DFT results

| Crystal | System | Functional | Remark | Result |
|---|---|---|---|---|
| homogeneous gas-phase protolytic reaction between RhCl(CO)2 and HCOOH producing Rh(HCOO)(CO)2 and HCl | - | ωB97X-D3(BJ) | - | length of the newly formed Rh–O bond in the first product 2.11 Å; Mayer bond index for the Rh-O bond formed in the first product 0.84; net atomic charge of Rh in the first product by Hirshfeld partitioning 0.28 e; length of the newly formed H–Cl bond in the second product 1.28 Å; Mayer bond order of the new H-Cl bond in the second product 0.99 |
| the transition state of the gas-phase silylation Rh(hfac)(CO)2 + SiH4 → Rh(SiH3)(CO)2 + Hhfac | singlet path; Hhfac: hexafluoroacetylacetone (enol), hfac: hexafluoroacetylacetonate | ωB97X-D3(BJ) | - | r_Rh–O (breaking bond) 2.04 Å; Rh-O Mayer bond order (breaking bond) 0.42; r_H–Si (breaking bond) 2.53 Å; H-Si Mayer bond order (breaking bond) 0.04; Rh···Si separation in the nascent bond 2.34 Å; Mayer's bond order for the nascent rhodium-silicon bond 0.90 |
| reactant complex of the gas-phase ligand exchange Rh(acac)3 + BH3 → RhH(acac)2 + BH2OC(CH3)(CHC(CH3)(O)) | singlet; acac: acetylacetonate | ωB97X-D3(BJ) | - | Rh–O distance (bond broken in the reaction) 2.01 Å; MBO of the Rh–O bond that breaks in the reaction 0.81; B–H distance (bond broken in the reaction) 1.20 Å; MBO of the B–H bond that breaks in the reaction 0.95; distance between the Rh and H atoms that become bonded in the reaction 3.05 Å; Mayer bond order of the Rh–H bond formed in the reaction 0.00 |
| gaseous Rh(thd)(CO)⁺ | doublet, cation of: carbonyl(2,2,6,6-tetramethyl-3,5-heptanedionato)rhodium | ωB97X-D3(BJ) | - | central atom–ligand distance d(Rh–O) 1.932 Å; central atom–ligand distance d(Rh–C) 1.991 Å; smallest C–Rh–O valence angle 88 °; maximum C–Rh–O valence angle 177 °; O–Rh–O interatomic angle 95 ° |
| transition state of the gas-phase ligand exchange Rh(acac)3 + AlH3 → RhH(acac)2 + AlH2(acac) | singlet path; acac: acetylacetonate | ωB97X-D3(BJ) | - | r_Rh–O (breaking bond) 1.96 Å; Rh-O Mayer bond order (breaking bond) 0.88; r_Al–H (breaking bond) 1.62 Å; Al-H Mayer bond order (breaking bond) 0.74; Rh···H separation in the nascent bond 2.21 Å; Mayer's bond order for the nascent rhodium-hydrogen bond 0.26 |
| gaseous RhOF⁺ | doublet, cation of: fluorooxorhodium | ωB97X-D3(BJ) | - | R_Rh–O 1.602 Å; R_Rh–F 1.786 Å; bond angle ∠(F–Rh–O) 145 ° |
| gaseous Rh(hfac)(C2H4)2 | hfac: hexafluoroacetylacetonato | PBE0-D3(BJ) | - | d(Rh-O), centre to ligand 2.052 Å; d(Rh-C), centre to ligand 2.105 Å; partial charge on the central Rh from IAO population analysis 0.68 e; QTAIM atomic charge q(Rh) at the central atom 0.70 e |
| gas-phase oxygen transfer Rh(acac) + N2O → RhO(acac) + N2 | acac: acetylacetonate | ωB97X-D3(BJ) | - | length of the newly formed Rh–O bond in the first product 1.69 Å; Mayer bond index for the Rh-O bond formed in the first product 1.81; net atomic charge of Rh in the first product by Hirshfeld partitioning 0.52 e |
| gaseous RhOBr⁺ | quartet, cation of: bromooxorhodium | ωB97X-D3(BJ) | a ground state's spin is unsure | R_Rh–O 1.658 Å; R_Rh–Br 2.287 Å; bond angle ∠(Br–Rh–O) 103 ° |
| gaseous Rh(acac)(chd)⁺ | doublet, cation of: (acetylacetonato)(1,3-cyclohexadiene)rhodium | ωB97X-D3(BJ) | - | central atom–ligand distance d(Rh–O) 1.990 Å; shortest central atom–ligand distance d(Rh–C) 2.161 Å; longest centre–ligand distance r_max(Rh–C) 2.214 Å; O–Rh–O interatomic angle 92 °; O-Rh-chd angle 134 degrees |
| gaseous Rh(dmap)3 | dmap: 1-dimethylamino-2-propoxo | PBE0-D3(BJ) | - | d(Rh-O), centre to ligand 1.968 Å; d(Rh-N), centre to ligand 2.247 Å; partial charge on the central Rh from IAO population analysis 1.02 e; QTAIM atomic charge q(Rh) at the central atom 1.24 e |
| gaseous RhOI⁻ | quartet, anion of: iodooxorhodium | ωB97X-D3(BJ) | - | R_Rh–O 1.738 Å; R_Rh–I 2.671 Å; bond angle ∠(I–Rh–O) 180 ° |
| gaseous Rh(hfac)(CO)2 | hfac: hexafluoroacetylacetonato | PBE0-D3(BJ) | - | d(Rh-O), centre to ligand 2.036 Å; d(Rh-C), centre to ligand 1.841 Å; partial charge on the central Rh from IAO population analysis 0.50 e; QTAIM atomic charge q(Rh) at the central atom 0.74 e |
| gaseous Rh(acac)(chd) | name: (acetylacetonato)(1,3-cyclohexadiene)rhodium | ωB97X-D3(BJ) | - | central atom–ligand distance d(Rh–O) 2.049 Å; shortest central atom–ligand distance d(Rh–C) 2.066 Å; longest centre–ligand distance r_max(Rh–C) 2.109 Å; O–Rh–O interatomic angle 90 °; O-Rh-chd angle 135 degrees |
| gaseous Rh(acac)2⁻ | singlet, anion of: bis(acetylacetonato)rhodium | ωB97X-D3(BJ) | - | central atom–ligand distance d(Rh–O) 2.034 Å; smallest O–Rh–O bond angle 87 °; maximum bond angle θ(O-Rh-O) 180 ° |
| gaseous RhOI2⁺ | triplet, rearranged, cation of: diiodooxorhodium | ωB97X-D3(BJ) | - | R_Rh–O 1.663 Å; minimum interatomic separation between Rh and I 2.651 Å |